Simulation summary

Sn2NbAsP6O24(10-11) surface (space group R3, No. 146) | DFT-r2SCAN | surface energy σ 1.1 J/m²
DyNiGa2 (space group Cmcm), (170) surface, no spin | DFT-r2SCAN | surface energy σ 1.4 J/m²
CaPb16Zn3Ti4Nb8O48(010) surface (space group Cm, No. 8) | DFT-r2SCAN | surface energy σ 0.8 J/m²
GeNb3Te6(010) surface (space group Pnma, No. 62) | r2SCAN+D4 | surface energy σ 0.1 J/m²
TbAl4(011) surface (space group Imma, No. 74) | DFT-r2SCAN | surface energy σ 1.2 J/m²
YHf2B6 (space group P6/mmm), (10-10) surface | DFT-r2SCAN | surface energy σ 3.0 J/m²
Sc3As2S (space group Immm), (010) surface | DFT-PBEsol | surface energy σ 0.7 J/m²
YRh5(11-20) surface (space group P6/mmm, No. 191) | DFT-r2SCAN | surface energy σ 2.0 J/m²
Ni2ZnSb(331) surface (space group Fm-3m, No. 225), non-spin-polarized | DFT-r2SCAN | surface energy σ 0.9 J/m²
Zr3AlO(130) surface (space group Cmcm, No. 63) | DFT-r2SCAN | surface energy σ 1.6 J/m²
GeTe2 (space group I4/mcm), (103) surface | r2SCAN+rVV10 (remark: perhaps lowered by a distortion) | surface energy σ 0.2 J/m²
NaSr2AlP3(111) surface (space group C2/m, No. 12) | r2SCAN+rVV10 | surface energy σ 0.8 J/m²
CoNiAl2(102) surface (space group P4/mmm, No. 123) | DFT-r2SCAN | surface energy σ 2.1 J/m²
Ir3AsSe7(02-21) surface (space group R3, No. 146) | r2SCAN+rVV10 (remark: may be polar) | surface energy σ 1.3 J/m²
LiRhAl2(331) surface (space group Fm-3m, No. 225) | DFT-r2SCAN | surface energy σ 1.4 J/m²
Sn15SiO32 (space group Fmmm), (010) surface | DFT-r2SCAN | surface energy σ 1.4 J/m²
Mg2ZrO4(101) surface (space group Imma, No. 74) | DFT-r2SCAN | surface energy σ 1.3 J/m²
La2Rh2Cd(211) surface (space group P4/mbm, No. 127) | DFT (LDA) | surface energy σ 1.0 J/m²
mu-Nb6Fe7(10-14) surface (space group R-3m, No. 166) | DFT-r2SCAN | surface energy σ 2.7 J/m²
PbMg8Hg16Cd7S32(001) surface (space group I-42m, No. 121) | DFT-r2SCAN | surface energy σ 0.4 J/m²
bct tin(101) surface (space group I4/mmm, No. 139) | DFT-r2SCAN | surface energy σ 0.3 J/m²; vs measured: Sn (I41/amd): mean surface energy 0.69 J/m²
HfNbSi (space group P4/nmm), (111) surface | DFT-r2SCAN | surface energy σ 2.2 J/m²
chalcopyrite lithium indium telluride(102) surface (space group I-42d, No. 122) | r2SCAN+rVV10 | surface energy σ 0.5 J/m²
Cu2ZnAl (space group Pmm2), (110) surface | DFT-r2SCAN | surface energy σ 1.0 J/m²